First-principles data

Q: What does HSE06 on r2SCAN geometries give for a Zn atom (bonded to 4 O; 2.52 Å from the defect) at interstitial H (charge -1; as H on metal; nearest metals Zn at 1.7 Å, Zn at 1.7 Å, Zn at 2.4 Å, Zn at 2.5 Å and Zn at 3.0 Å) in a-InGaZnO4 model prepared by cooling at 270 K/ps (remark: such values missed their lab check; a learned potential made the glass; usually not the lowest form at this charge)?
A: The nuclear quadrupole coupling constant C_Q of ⁶⁷Zn is 18.6 MHz.